First-principles data

monoclinic intermetallic CuCo$_{2}$ (C2/m, No. 12); DFT-PBEsol; density of states N(E) averaged over approximately E$_{F}$ ± 0.2 eV: 0.900 states/eV per atom; spin polarization ratio near the Fermi energy: -64.07 %; largest atomic spin magnetic moment: 1.558 μB
tetragonal intermetallic Ba$_{3}$Mg$_{2}$Bi$_{3}$ (P$\bar{4}$m2, No. 115), lattice parameters set to Ba$_{3}$La$_{2}$Bi$_{3}$ values; MS2; density of states N(E) averaged over approximately E$_{F}$ ± 0.2 eV: 0.505 states/eV per atom
hexagonal molybdenum chromium nitride (Mo$_{3}$CrN$_{4}$) (P$\bar{6}$m2, No. 187), (0001) plane strained biaxially by -1.6%; DFT-PBE; density of states N(E) averaged over approximately E$_{F}$ ± 0.2 eV: 0.527 states/eV per atom; strain-induced change in total energy: 11.24 meV/atom; direction-averaged in-plane stress σ$_{ip}$ (positive for tension): -11.94 GPa
rhombohedral BAlSb$_{2}$ (R3m, No. 160); DFT-PBE (remark: doubtful); density of states N(E) averaged over approximately E$_{F}$ ± 0.2 eV: 0.045 states/eV per atom
rock-salt ZrN (Fm-3m); rSCAN; density of states N(E) averaged over approximately E$_{F}$ ± 0.2 eV: 0.320 states/eV per atom; average electron speed at the Fermi level: 10.57 10⁵ m/s
Co2GaSn (P4/mmm), at 9 GPa; DFT-PBEsol (remark: doubtful: the average over energy may be far from the value at the Fermi level itself, and can even change the other way); density of states N(E) averaged over approximately E$_{F}$ ± 0.2 eV: 0.480 states/eV per atom; spin polarization ratio near the Fermi energy: 13.53 %
orthorhombic CaIrO$_{3}$ (calcium iridate) (Cmcm, No. 63), (001) plane strained biaxially by +1%; DFT-PBE; density of states N(E) averaged over approximately E$_{F}$ ± 0.2 eV: 0.500 states/eV per atom; spin polarization ratio near the Fermi energy: -23.89 %; largest atomic spin magnetic moment: 0.341 μB; strain-induced change in total energy: 2.211 meV/atom; direction-averaged in-plane stress σ$_{ip}$ (positive for tension): 3.209 GPa
orthorhombic intermetallic CoPd (Pmm2, No. 25), ferromagnetic configuration; DFT-PBE; density of states N(E) averaged over approximately E$_{F}$ ± 0.2 eV: 1.013 states/eV per atom; spin polarization ratio near the Fermi energy: -72.74 %; largest atomic spin magnetic moment: 1.936 μB [experiment: CoPd (phase not stated): ordered moment = 1.97 μB (for Co, neutron diffraction)]